Calculated properties

With r2SCAN+rVV10, we obtain for amorphous In51Sn49 oxide (remark: a learned potential made the glass) an average In Born effective charge Z* of 3.33 e, an average O Born effective charge Z* of -2.12 e and an average Sn Born effective charge Z* of 4.10 e.
Calculations on a-Al0.55Hf0.4Sr0.05O1.675 with r2SCAN+rVV10 (remark: a learned potential made the glass) yield an average Al Born effective charge Z* of 2.87 e, an average Hf Born effective charge Z* of 4.66 e, an average O Born effective charge Z* of -2.14 e and an average Sr Born effective charge Z* of 2.61 e.
Calculations on a-Si-H-C (25 at.% H and 23 at.% C, balance Si, 2.187 g/cc) with r2SCAN+rVV10 (remark: a learned potential made the glass) yield an average C Born effective charge Z* of -2.71 e, an average H Born effective charge Z* of -0.56 e and an average Si Born effective charge Z* of 1.46 e.
Calculations on a-In0.16Ge0.19As0.05Se0.6 with r2SCAN+rVV10 (remark: a learned potential made the glass) yield an average As Born effective charge Z* of 1.52 e, an average Ge Born effective charge Z* of 2.36 e, an average In Born effective charge Z* of 3.09 e and an average Se Born effective charge Z* of -1.69 e.